Computed values

r²SCAN+rVV10 run on freestanding ZrO2 membrane with (-111) faces and 6 cation layers, derived from the monoclinic P21/c polymorph, bare slab, 1 Ba_Zr + 1 V_O per 44 Å² cell, Ba in the 2nd cation layer (remark: this method missed its lab check) finished: Ba segregation energy relative to the film center, negative if favourable = -0.346 eV per Ba
PBEsol on r²SCAN+rVV10 geometries run on slab model of the orthorhombic Pca21 HfO2 (100) surface (free-standing, 6 cation layers), polar c axis, 1×2 surface cell (51 Å²), unpassivated, 1 Ba_Hf + 1 V_O per cell, Ba in the subsurface (second) cation layer (remark: the same calculation in r2SCAN+rVV10 missed its lab check; includes a lasting rearrangement of the host) finished: Ba segregation energy relative to the film center, negative if favourable = -0.813 eV per Ba